{"formula": "PdRu2Hf3", "sg": "P4/mmm, tetragonal", "xc": "DFT-r2SCAN", "mean density of states in a window of roughly ±0.2 eV centred on E_F [states/eV per atom]": 0.565}
{"formula": "WIr2Ni", "sg": "P4/mmm", "xc": "DFT (LDA)", "mean density of states in a window of roughly ±0.2 eV centred on E_F [states/eV per atom]": 0.981, "mean Fermi velocity ⟨v_F⟩ [10⁵ m/s]": 2.886}
{"formula": "Al3Cu", "sg": "P21/m, monoclinic", "case": "with the lattice vectors of AgAl3", "xc": "DFT-PBEsol", "mean density of states in a window of roughly ±0.2 eV centred on E_F [states/eV per atom]": 0.360}
{"formula": "Sr2PtAl", "sg": "R3m", "case": "+2% uniaxial strain along [11-20]", "xc": "BEEF-vdW", "mean density of states in a window of roughly ±0.2 eV centred on E_F [states/eV per atom]": 0.847, "mean Fermi velocity ⟨v_F⟩ [10⁵ m/s]": 4.073, "σ (uniaxial, tension positive) [GPa]": 0.501}